{"formula": "AlN(0001) surface terminated by NH2 on three quarters of the top Al and by NH3 on the remaining quarter", "case": "reaction N-H* + butanal → N-(butanal·H)*, cell footprint 1.00 nm²", "xc": "optB88-vdW//r2SCAN+rVV10", "remark": "r2SCAN+rVV10 missed its lab check on barriers; a lower, reacted state exists; the polar slab has an unscreened field", "activation barrier (from the adsorbed state) [eV]": 0.73}
{"formula": "cubic Rh", "sg": "Fm-3m", "case": "interstitial H (H_i)", "xc": "RPBE + defect scattering theory", "residual resistivity in the dilute limit [μΩ cm per at.%]": 0.159}